Computed values

formula & system & method & remark & reaction enthalpy at 298 K [eV] \\
\hline
reaction 5 TiCpCl3(g) + 7 SiH3CH3(g) → Ti5Si3(s) + 5 CpH(g) + 7/2 C2H4(g) + 4 SiH3Cl(g) + 11 HCl(g) & - & CCSD(T) with measured sublimation enthalpies and rev-vdW-DF2's formation energy of the solid & - & 18.92 \\
reaction Ru(cymene)(chd)(g) + O2(g) → Ru(s) + cyclo[C(C(CH2)(CH3))CHCHC(CH3)CHCH](g) + C6H6(g) + 2 H2O(g) & chd: 1,3-cyclohexadiene, cymene: p-cymene & ωB97M-V with measured sublimation enthalpies & this method missed its lab check & -4.97 \\
net deposition reaction MoBr$_4$ (g) + 4 SiH$_2$I$_2$ (g) -> MoSi$_2$ (s) + 2 SiBr$_2$ (g) + 8 HI (g) & - & ωB97M-V with measured sublimation enthalpies and rev-vdW-DF2's formation energy of the solid & this method missed its lab check & 2.85 \\
reaction TiCpCl3(g) + 7/2 SiH4(g) → TiSi2(s) + CpH(g) + 3/2 SiCl2(g) + 13/2 H2(g) & - & CCSD(T) with measured sublimation enthalpies and rev-vdW-DF2's formation energy of the solid & - & 2.28 \\
reaction Pt(CH3)2(cod)(g) + 29 H2O2(g) → Pt(s) + 10 CO2(g) + 38 H2O(g) & cod: 1,5-cyclooctadiene & CCSD(T) with measured sublimation enthalpies & - & -96.91 \\
reaction ScCp2Cl(g) + 8/3 SiH3Cl(g) → ScSi(s) + 1/6 SiCl4(g) + 2 CpH(g) + 3/2 SiCl2(g) + 3 H2(g) & - & ωB97M-V with measured sublimation enthalpies and rev-vdW-DF2's formation energy of the solid & this method missed its lab check & 3.74 \\
the reaction Co(acac)2(g) + (CH3)3CNH2(g) → Co(s) + 2 OCHCHCO(g) + CHCNH2(g) + 3 C2H6(g) & acac: acetylacetonate & ωB97M(2) with measured sublimation enthalpies & the same calculation in ωB97M-V missed its lab check & 5.62 \\
the reaction Co(CO)4(g) + SiHCl3(g) + H2(g) → CoSi(s) + 4 CO(g) + 3 HCl(g) & - & ωB97M(2) with measured sublimation enthalpies and rev-vdW-DF2's formation energy of the solid & the same calculation in ωB97M-V missed its lab check & 3.96 \\
reaction Cu(hfac)(vtms)(g) + 2 Al(CH3CH(CH2)CH3)3(g) → CuAl2(s) + vtms(g) + 19/8 CH3C(CH2)CH3(g) + 13/2 CH2CCH2(g) + 2 H2O(g) + 6 HF(g) & hfac: hexafluoroacetylacetonate, vtms: vinyltrimethylsilane, SiC5H12 & ωB97M(2) with measured sublimation enthalpies and rev-vdW-DF2's formation energy of the solid & the same calculation in ωB97M-V missed its lab check & 12.55 \\
reaction W((CH3)3CN)2(N(CH3)2)2(g) + 24 N2O(g) → W(s) + 12 CO2(g) + 15 H2(g) + 26 N2(g) & - & ωB97M-V with measured sublimation enthalpies & this method missed its lab check & -68.00 \\
reaction Ni(acac)2(g) + 1/2 Si2H6(g) → NiSi(s) + 2 Hacac(g) + 1/2 H2(g) & Hacac: acetylacetone (enol), acac: acetylacetonate & ωB97M(2) with measured sublimation enthalpies and rev-vdW-DF2's formation energy of the solid & the same calculation in ωB97M-V missed its lab check & -1.22 \\
reaction Ni(iPr-dad)2(g) + Al(CH3)3(g) → NiAl(s) + 4 CH3CH(CH3)NCH2(g) + 2/3 CH3CCH(g) + 1/2 C2H4(g) + 1/6 H2(g) & iPr-dad: 1,4-diisopropyl-1,4-diazabutadiene & ωB97M(2) with measured sublimation enthalpies and rev-vdW-DF2's formation energy of the solid & the same calculation in ωB97M-V missed its lab check & 1.70 \\
Mo$_5$Si$_3$ deposition via 5 MoOCl$_4$(g) + 13 SiH$_4$(g) → Mo$_5$Si$_3$(s) + 5 SiCl$_4$(g) + 5 SiO(g) + 26 H$_2$(g) & - & ωB97M(2) with measured sublimation enthalpies and rev-vdW-DF2's formation energy of the solid & the same calculation in ωB97M-V missed its lab check & -15.18 \\
reaction Rh(C2H4)2(acac)(g) + 7/2 N2H4(g) → Rh(s) + 7 HCN(g) + 2 CO(g) + 11 H2(g) & acac: acetylacetonate & ωB97M(2) with measured sublimation enthalpies & the same calculation in ωB97M-V missed its lab check & 6.92 \\
the reaction MoO2F2(g) + 3 CH3OH(g) → Mo(s) + 3 HCHO(g) + 2 H2O(g) + 2 HF(g) & - & ωB97M(2) with measured sublimation enthalpies & the same calculation in ωB97M-V missed its lab check & 2.63 \\
reaction Ni(dmap)2(g) + Si2H6(g) → NiSi2(s) + Hdmap(g) + CH3N(CH3)CH2C(CH3)O(g) + 3 H2(g) & Hdmap: 1-dimethylamino-2-propanol, dmap: 1-dimethylamino-2-propoxide & ωB97M-V with measured sublimation enthalpies and rev-vdW-DF2's formation energy of the solid & this method missed its lab check & -1.64 \\
reaction Ti(CH3CH(CH3)O)4(g) + 3 [Al(CH3)2Cl]2(g) → Al3Ti(s) + 3 Al(CH3)Cl2(g) + 4 CH3CHCH2(g) + 5/3 CH3CCH(g) + 4 CO(g) + 73/6 H2(g) & - & ωB97M(2) with measured sublimation enthalpies and rev-vdW-DF2's formation energy of the solid & the same calculation in ωB97M-V missed its lab check & 20.17 \\
reaction Ni(CH2CHCH2)2(g) → Ni(s) + 4/3 CH3CHCH2(g) + C2H2(g) & - & ωB97M-V with measured sublimation enthalpies & this method missed its lab check & 0.05 \\
the reaction Ru(EtCp)2(g) + Al(CH3)3(g) → RuAl(s) + 14/3 CH3CCH(g) + 11/12 C2H4(g) + 7/6 CH4(g) & - & CCSD(T) with measured sublimation enthalpies and rev-vdW-DF2's formation energy of the solid & - & 6.93 \\
reaction Cu(hfac)(cod)(g) + 4/3 (CH3)3CNH2(g) → Cu(s) + 11/8 cyclo[CHCHCHCHCHCHCHCH](g) + 4/3 CH3C(CH2)CH3(g) + 2 CO(g) + 2/3 N2(g) + 6 HF(g) & cod: 1,5-cyclooctadiene, hfac: hexafluoroacetylacetonate & ωB97M-V with measured sublimation enthalpies & this method missed its lab check & 2.81 \\